Computed values

According to r²SCAN+rVV10//rev-vdW-DF2, Cp adsorbed on Al/Ni-terminated NiAl(110) precovered with 6.4 Al(CH3) per nm² (0.94 nm² cell) (remark: the same calculation in rev-vdW-DF2 missed its lab check on clean surfaces) has a reaction energy of formation from gaseous CH₄ and gaseous H₂ of 7.81 eV.
At the RPBE//rev-vdW-DF2 level, CH₃CH₂C(a) → CH₃CHC(a) + H(a) on the Mo(110) facet shows an energy barrier for the surface reaction from the adsorbed initial state of 0.57 eV.
At the PBE0-D3(BJ)//ωB97X-D3(BJ) level, the gas-phase dissociative ionization e⁻ + i-C3F7I → CF3CFI⁺ + CF3 + 2 e⁻ (parent molecule: heptafluoro-2-iodopropane) shows an E_th (thermochemical, 0 K) of 12.10 eV.
According to ωB97X-D3(BJ), the gas-phase ligand exchange SiHCl3 + Al(CH3)3 → SiHCl2CH3 + Al(CH3)2Cl has a reaction entropy change ΔS at 298 K and a pressure of 1 bar of 11.0 J/(mol K) and a zero-point energy correction to the reaction enthalpy of 4.6 kJ mol⁻¹.